compound; space group; case; theory; surface formation energy [J m-2]
Al2(CN2)3; R-3c; (01-12) surface; r2SCAN meta-GGA; 0.54
LiSrAl2N3; P63/mmc; (11-22) surface; r2SCAN meta-GGA; 0.56
Ba6Sc2Te3O18; Immm; (310) surface; r2SCAN meta-GGA; 1.18
LaScSe₃(121) surface; Pnma; -; r2SCAN+rVV10; 0.78
Mg4Po3Se; I-42m; (103) surface; r2SCAN meta-GGA; 0.43
potassium digermanate(001) surface; P2₁/c; -; r2SCAN meta-GGA; 0.28
Zr₄Ge₃Si₅(001) surface; Amm2; -; r2SCAN meta-GGA; 1.86
Hg₄TeS₃(230) surface; Pmn2₁; -; r2SCAN+rVV10; 0.26